Calculated properties

formula & space group & case & theory & remark & result \\
\hline
GeSi10C5 & P3m1, No. 156 & - & LAK & - & electronic DOS in a window of about ±0.4 eV centered on the Fermi energy 0.133 states/eV per atom \\
Si3GeSn2 & P3m1 & -3% biaxial strain in the (0001) plane & r2SCAN & - & electronic DOS in a window of about ±0.4 eV centered on the Fermi energy 0.174 states/eV per atom; E(ε) − E(0) 23.04 meV/atom; mean in-plane normal stress in the tension-positive convention -5.089 GPa \\
Zr2TiCo2Si3 & Cmc21, No. 36 & - & r²SCAN+rVV10 & - & electronic DOS in a window of about ±0.4 eV centered on the Fermi energy 0.727 states/eV per atom \\
HfZrNi8As4 & Cmmm & +2% biaxial strain in the (100) plane, other dimensions held & PBEsol & - & electronic DOS in a window of about ±0.4 eV centered on the Fermi energy 0.745 states/eV per atom; E(ε) − E(0) 13.32 meV/atom; mean in-plane normal stress in the tension-positive convention 8.030 GPa \\
HfC12 & Fm-3m, No. 225 & on the lattice of HfB12 & HSE06 & - & electronic DOS in a window of about ±0.4 eV centered on the Fermi energy 0.297 states/eV per atom \\
Ti6AlGa2N3 & C2/m, No. 12 & - & HSE06 & - & electronic DOS in a window of about ±0.4 eV centered on the Fermi energy 0.303 states/eV per atom \\
Hf2Nb2WC5 & R3m, No. 160 & R3m order with 10% unlike pairs & r2SCAN & - & electronic DOS in a window of about ±0.4 eV centered on the Fermi energy 0.293 states/eV per atom; relative energy taking the R3m atomic ordering with 20% unlike-species pairs as zero 21.45 meV/atom \\
FePtNi14 & Amm2, No. 38 & -1.5% biaxial strain in the (100) plane & PBEsol & - & electronic DOS in a window of about ±0.4 eV centered on the Fermi energy 1.423 states/eV per atom; degree of spin polarisation around EF -57.99 %; max. atomic spin moment ms 2.707 μ_B; E(ε) − E(0) 7.225 meV/atom; mean in-plane normal stress in the tension-positive convention -7.564 GPa \\
La3Cu & Pnma, No. 62 & +1.5% biaxial strain in the (001) plane, other dimensions held & r2SCAN & - & electronic DOS in a window of about ±0.4 eV centered on the Fermi energy 1.220 states/eV per atom; E(ε) − E(0) 3.103 meV/atom; mean in-plane normal stress in the tension-positive convention 1.079 GPa \\
orthorhombic dichromium boride & - & +1.2% biaxial strain in the (001) plane & SOGGA & - & electronic DOS in a window of about ±0.4 eV centered on the Fermi energy 0.833 states/eV per atom \\
Ba7Al3O2 & Cmmm, No. 65 & - & PBEsol & - & electronic DOS in a window of about ±0.4 eV centered on the Fermi energy 0.645 states/eV per atom; modulus of rigidity (Hill average) 14.22 GPa; aggregate Young's modulus Y (VRH) 37.51 GPa; Poisson's ratio (Voigt–Reuss–Hill average) 0.319; longitudinal wave velocity of the polycrystalline aggregate 3.334 km/s; polycrystalline shear wave velocity 1.720 km/s \\
LuTi3C3 & Cc, No. 9 & - & AM05 & - & electronic DOS in a window of about ±0.4 eV centered on the Fermi energy 0.573 states/eV per atom \\
UGa & Cmmm & started as Cmcm & PBEsol+SOC & doubtful & electronic DOS in a window of about ±0.4 eV centered on the Fermi energy 2.030 states/eV per atom; max. atomic spin moment ms 0.668 μ_B; magnitude of the largest atomic orbital magnetic moment 0.330 μ_B; ΔE relative to Cmmm 2.93 meV/atom \\
Pt3Ni4Ge4 & P3m1 & - & vdW-DF3-opt2 & - & electronic DOS in a window of about ±0.4 eV centered on the Fermi energy 0.453 states/eV per atom \\
TaMo6Cr & C2/m, No. 12 & Cmmm order & HSE12s & - & electronic DOS in a window of about ±0.4 eV centered on the Fermi energy 0.433 states/eV per atom \\
Nb3InO9 & P6mm & on the lattice of W3InO9 & optB88-vdW & - & electronic DOS in a window of about ±0.4 eV centered on the Fermi energy 0.451 states/eV per atom \\